Q: What does r2SCAN on r2SCAN+rVV10 geometries give for the reaction Si-C + CH3OH → Si-OCH3 + H-C of one molecule with one Si-C bond in H-free amorphous silicon oxycarbide with 9 at.% C (Si42C10O64 model) (average of 3 typical bonds) (remark: the same calculation in r2SCAN+rVV10 missed its lab check on reaction energies; the glass is a bond-switching model)?
A: The Δ_rE relative to the infinitely separated molecule and glass, negative if exoergic is 1.08 eV.

Q: What does LC-ωPBE-D3(BJ)/SMD//B3LYP-D4 give for the aqueous cleavage of the Ge-Ge bond of GeH-Ge at a corner of a ten-atom cage cut from germanium and capped with H, as on a (111) face (a cluster model of germanium) by HF (explicit solvation by 3 further H2O, 1 mol dm⁻³ etchant, direct mechanism involving no adduct, as an alternative to the lowest route found) (remark: this method missed its lab check; rough, as a constrained structure stands in for a saddle; ωB97M-V's barriers for Ge and SiGe are far above those from measured etch rates)?
A: The Gibbs energy of activation at 25 °C taken as the largest increase from the reactants or any preceding minimum is 207.5 kJ/mol.

Task: estimate the r2SCAN+rVV10 result for ZrO2 in the tetragonal P42/nmc structure with Er replacing 6.25% of the cations, charge-balanced by vacancies on 1.56% of the O sites (0% biaxial strain relative to the polar phase's (001) plane, lowest-energy orientation for this phase, one Zr30Er2O63 SQS cell) (remark: not checked against measurements; 4f levels left out).
Answer: calculated E_g (counting any defect levels) 4.49 eV

Task: estimate the HSE06 ΔSCF on r2SCAN geometries result for an In atom (with a share of the trapped electrons; neighbours O at 2.11, 2.14, 2.23 and 2.51 Å; nearest metal Zn at 2.83 Å; 1.56 Å from the defect) at an O vacancy with one H 3.3 Å away (charge -1; as H on metal; the missing O was bonded to 2 In and 2 Zn; the metals nearest to the vacant site are In at 1.6 Å, Zn at 1.8 Å, Zn at 2.0 Å, Zn at 2.3 Å and Zn at 3.6 Å) in amorphous indium gallium zinc oxide with an atomic ratio of In:Ga:Zn = 5:1:6 (remark: not checked against measurements; a learned potential made the glass; it may ionize in a larger cell; metals trap two of the electrons, and in HSE06 such forms are almost never as stable as charge +1; without the cell's charged background, about 0.2 eV higher per unit of positive charge).
Answer: E_B(In 3d) − ⟨E_B(In 3d, defect-free film)⟩ -0.40 eV

Q: What does r2SCAN+rVV10 give for Hf0.5Zr0.5O2:(Ge,Ce) in the polar Pca2₁ phase, on 6.25% and 6.25% of cation sites respectively (stress-free, one Hf14Zr14Ge2Ce2O64 SQS, monodomain, 1 = long axis, 3 = polarization direction with fluorite as the nonpolar reference) (remark: not checked against measurements)?
A: The elastic modulus C11 is 304 GPa, the elastic modulus C22 is 375 GPa, the elastic modulus C33 is 378 GPa, the elastic modulus C23 is 134 GPa, the elastic modulus C13 is 103 GPa and the elastic modulus C12 is 119 GPa.

Q: What does harmonic transition-state theory on RPBE//rev-vdW-DF2 give for the reaction CH2C(CH2)NC(CH2)N* → CH2C(CH2)N* + CH2CN* on Ni/Si-terminated NiSi(010) (axes b < a < c) (remark: the barrier may be too low, as DFT didn't follow the whole path)?
A: The log10 of the site-normalized backward rate constant in s⁻¹ at unit coverages, 300 °C is 4.4.

Task: estimate the HSE06 on r2SCAN geometries result for an O atom (bonded to 1 In and 2 Ga; to 2 In and 2 Ga without the defect; 2.60 Å from the defect) at an O vacancy (charge +2; the missing O was bonded to 3 In and 1 Ga; nearest metals In at 2.1 Å, In at 2.2 Å, In at 2.6 Å, Ga at 2.6 Å and In at 3.6 Å) in amorphous In-Ga oxide (In:Ga = 3:1) (remark: such values missed their lab check; a learned potential made the glass).
Answer: ¹⁷O C_Q 5.23 MHz

Q: What does ωB97X-D3(BJ) give for gaseous Rh(C2H4)2(CH3S)?
A: The permanent electric dipole moment (μ) is 2.53 D.